Computed values

Within DFT (r2SCAN), Heusler ScPd2Sn (Fm-3m) (+3% uniaxial strain along [001]) is found to have a density of states within about 0.2 eV of the Fermi level of 0.457 states/eV per atom, a mean Fermi velocity of 5.117 10⁵ m/s, a Drude plasma energy (mean over directions) of 4.472 eV, a Drude plasma energy (in the basal plane) of 4.359 eV, a Drude plasma energy (along c) of 4.689 eV and a resistivity times mean free path, ρλ (mean over directions) of 14.07 10⁻¹⁶ Ω m².